Formula	Space group	Method	Magnetic moment [μB per atom]
LiFe2SbO6	Cmc21	r2SCAN+U	0.00
Rb6Hg3PbSn2	Cmcm	r2SCAN+rVV10	0.00
Ga2S3 (gallium(III) sulfide)	Cmc21	r2SCAN+rVV10	0.00
CaIr3	Cmcm	r2SCAN	0.00
Ag2ZnCoS3	Cc	HSE06+D3	0.00
SrCdAlF7	Pbca	r2SCAN	0.00
SrTaCu2As3	P2221	r2SCAN+rVV10	0.00
NaSrNbVO6	I4122	r2SCAN	0.10
Nb2VO7	P4/mmm	r2SCAN+U+rVV10	0.00
CaC2 (calcium carbide)	C2/m	r2SCAN	0.00
NaRh2NbO6	R3	r2SCAN	0.00
CoNiB	P4/mbm	r2SCAN	0.00